According to one-shot HSE06 on r2SCAN+rVV10 orbitals and geometries, a slab model of the orthorhombic Pca21 ZrO₂ (001) surface (free-standing, 6 cation layers) (polar axis along c, 1×2 supercell, positive face with 2 added OH⁻ and negative face with 2 added H⁺, 1 substitutional Al on Zr and 1 substitutional F on O per 53 Å² cell, dopants in the outermost cation plane on the positive side) (remark: the same calculation in r2SCAN+rVV10 missed its lab check; includes a rearrangement of a face with the dopants in the middle) has a dopant site energy relative to the mid-film position (negative = more stable) of -0.870 eV per Al.